Computed values

formula, symmetry, theory, enthalpy of formation [eV per atom]
NH4Cl·NH3, Pca21, r2SCAN+rVV10, -0.56
BiEuSrRaO6, P-1, r2SCAN, -2.42